Simulation summary

| compound | case | functional | remark | ΔG° at 25 °C [kJ/mol] |
|---|---|---|---|---|
| the aqueous conversion of [Pb(C3H4N2)(OH)(H2O)2]⁺ (distorted seesaw, singlet, ligand bound by 1 ring N, protonated at ring N) to [Pb(C3H4N2)(OH)(H2O)]⁺ (trigonal pyramidal, singlet, ligand bound by 1 ring N, protonated at ring N) | balanced by liquid water; ligand, in any protonation state: pyrazole | r2SCAN-D4/SMD//B3LYP-D4 with no outer waters | not checked against measurements | -0.8 |
| the aqueous conversion of [Sr(C5H7O2)(H2O)6]⁺ (dodecahedral, singlet, ligand bound by 2 carbonyl O) to [Sr(C5H7O2)(H2O)5]⁺ (pentagonal bipyramidal, singlet, ligand bound by 2 carbonyl O) | balanced by liquid water; ligand, in any protonation state: acetylacetonate | ωB97M-V/SMD//B3LYP-D4 with no outer waters | not checked against measurements | 5.8 |
| aqueous reaction taking the octahedral singlet complex [GaF3(H2O)3] to the trigonal bipyramidal singlet complex [GaF3(H2O)2] | balanced by liquid water | ωB97M-V/SMD//B3LYP-D4 with no outer waters | not checked against measurements | 8.3 |
| aqueous conversion of [TaO(C6H4NO2)(OH)2(H2O)] (distorted octahedral, singlet, ligand bound by 1 carboxyl O and 1 ring N) to [Ta(C6H4NO2)(OH)4] (octahedral, singlet, ligand bound by 1 carboxyl O and 1 ring N) | balanced by liquid water; ligand, in any protonation state: picolinate | LC-ωPBE-D3(BJ)/SMD//B3LYP-D4 with no outer waters | not checked against measurements | -12.1 |
| aqueous conversion of [MoO(H2O)5]²⁺ (distorted octahedral, singlet) to [Mo(OH)2(H2O)4]²⁺ (octahedral, triplet) | balanced by liquid water | r2SCAN-D4/SMD//B3LYP-D4 with no outer waters | not checked against measurements | -10.5 |
| aqueous conversion of [Pb(C3H4N2)(H2O)3]²⁺ (distorted seesaw, singlet, ligand bound by 1 ring N, protonated at ring N) to [Pb(C3H4N2)(H2O)5]²⁺ (pentagonal pyramidal, singlet, ligand bound by 1 ring N, protonated at ring N) | balanced by liquid water; ligand, in any protonation state: imidazole | ωB97M-V/SMD//B3LYP-D4 with no outer waters | not checked against measurements | 14.3 |
| the aqueous conversion of [CuBr(H2O)4]⁺ (square pyramidal, doublet) to [CuBr(H2O)3]⁺ (square planar, doublet) | balanced by liquid water | r2SCAN-D4/SMD//B3LYP-D4 with no outer waters | not checked against measurements | 17.2 |
| the aqueous conversion of [Ru(NH3)(OH)4(H2O)] (octahedral, triplet) to [Ru(NH3)(OH)4] (trigonal bipyramidal, singlet) | balanced by liquid water | r2SCAN-D4/SMD//B3LYP-D4 with no outer waters | not checked against measurements | 8.8 |